{"formula": "a-SiO2 with an OH site density of 4.1 sites/nm²", "case": "reaction O-H* + Ru(chd)(CO)3 → O-Ru(CO)3(chd·H)* (Ru(chd)(CO)3 = tricarbonyl(1,3-cyclohexadiene)ruthenium) at a full inhibitor layer of (dimethylamino)trimethylsilane (bound by SiMe3(NMe2) + H* → SiC3H9* + C2H7N; 2.8 per nm²), less one molecule per cell,, 1.45 nm² cell", "xc": "r2SCAN+rVV10", "remark": "not checked against measurements; one patch of a glass that a learned potential made; the slab has a lower form", "ΔETS (vs. separated reactants) [eV]": 1.20, "surface reaction barrier starting from the adsorbed state [eV]": 1.89, "ETS(inhibited) − ETS(uninhibited), each at its best site [eV]": 1.29, "E(adsorbed products) − E(separated reactants) [eV]": -0.09}